Relaxed structures from a DFT study of the recoil ejection of HCl from the surface of a rearranged form of amorphous Al2O3 with OH, then modified (added HCl: 7.2 per nm²)

They can include metastable forms, forms that only their symmetry keeps from distorting, and reference structures, such as a clean host or a free molecule. Many lattices were held, and may come from another functional. Learned potentials proposed many of the starting structures, and made any amorphous part.

A slab (36 Al, 8 Cl, 22 H and 61 O atoms), relaxed in r2SCAN with the first 52 atoms held:
127
Lattice="10.3634 0 0 -0.0736 10.699 0 0 0 27.8" pbc="T T F"
H 0.559 4.656 2
H 9.607 0.713 2.198
H 5.632 10.403 2.731
O 0.467 5.129 2.828
O 9.748 10.666 2.761
H 9.216 6.821 3.071
O 5.081 10.394 3.52
H 5.85 3.325 3.611
H 1.074 0.032 3.696
O 8.667 6.339 3.703
O 9.895 2.857 3.856
O 7.309 9.059 3.923
O 7.394 1.112 4.008
O 5.21 2.731 4.013
O 2.407 3.369 4.13
Al 9.449 4.684 4.081
Al 1.776 5.05 4.104
O 2.843 6.349 4.106
Al 8.641 10.293 4.097
O 1.708 0.529 4.281
Al 1.059 2.227 4.485
Al 5.694 1.061 4.626
O 7.882 4.029 4.639
O 9.609 8.793 4.656
Al 8.473 2.212 4.85
Al 5.698 9.097 4.78
Al 8.071 7.672 4.858
O 3.776 9.044 5.201
Al 3.864 3.176 5.336
O 0.419 4.942 5.326
O 9.387 0.712 5.424
Al 3.141 7.388 5.432
O 4.031 1.361 5.509
O 6.329 7.542 5.528
Al 2.936 10.63 5.5
O 5.972 10.427 5.972
Al 6.879 4.149 6.114
O 0.801 2.328 6.245
O 5.134 4.168 6.174
Al 10.305 8.272 6.16
O 1.593 7.613 6.329
O 9.011 7.104 6.36
O 7.605 2.534 6.503
O 2.728 4.054 6.619
Al 0.226 0.58 6.739
O 4.096 6.629 6.674
Al 0.954 4.024 6.782
O 1.936 10.629 6.955
O 7.274 5.504 7.122
Al 5.875 6.843 7.183
O 9.971 9.604 7.252
Al 4.009 4.947 7.604
Al 6.035 10.058 7.65
Al 8.944 5.971 7.78
O 9.983 4.455 7.888
Al 8.005 1.805 8.074
Al 1.788 7.211 8.076
O 6.239 8.365 8.167
O 7.605 0.042 8.29
O 9.788 1.301 8.271
H 5.065 2.988 8.537
O 0.087 7.059 8.503
Al 2.729 10.288 8.49
O 2.487 5.672 8.56
O 5.227 5.826 8.601
O 4.548 10.486 8.608
O 4.164 3.346 8.654
Al 9.161 10.031 8.774
O 2.463 8.602 9.047
O 6.956 2.564 9.191
O 2.316 0.977 9.422
O 1.427 3.305 9.483
O 8.669 8.543 9.645
Al 10.095 4.304 9.715
O 8.639 5.647 9.689
Al 6.951 8.431 9.806
Al 0.562 1.654 9.857
Al 3.119 2.548 9.913
O 10.198 10.639 10.15
Al 9.853 7.078 10.232
Al 2.26 5.232 10.264
Al 5.11 5.982 10.3
Al 4.892 0.107 10.36
O 9.602 2.774 10.578
O 4.71 1.808 10.686
Al 6.196 2.903 10.684
O 0.609 5.565 10.662
O 6.393 7.108 10.736
O 6.316 9.909 10.677
O 3.466 6.579 10.769
H 0.137 9.964 10.781
Al 2.668 8.178 10.895
O 6.069 4.639 10.981
O 3.205 3.975 11.094
O 0.838 8.215 11.078
O 3.604 9.735 11.173
Al 7.53 5.789 11.403
O 1.619 1.746 11.648
H 6.67 9.831 11.623
O 8.93 6.97 11.814
H 3.663 4 11.958
H 0.685 8.024 12.022
H 1.888 0.952 12.143
O 7.071 2.287 12.143
H 3.749 9.808 12.144
Al 8.876 2.73 12.217
H 1.292 2.39 12.348
O 8.451 4.496 12.321
H 8.667 7.774 12.312
O 9.29 0.983 12.733
H 9.188 4.963 12.75
H 8.658 0.208 12.82
O 6.655 6.303 13.127
Cl 7.658 9.288 13.224
H 6.649 7.269 13.276
Cl 2.7 7.978 13.277
H 9.994 0.837 13.397
Al 6.097 2.11 13.631
Cl 4.908 0.322 13.667
Cl 0.244 3.316 13.67
Cl 4.712 3.732 13.853
H 6.954 5.895 13.962
H 1.846 9.555 14.008
Cl 1.414 0.025 14.45
Cl 7.477 2.096 15.265
H 7.907 4.193 15.666
Cl 8.083 5.469 15.863
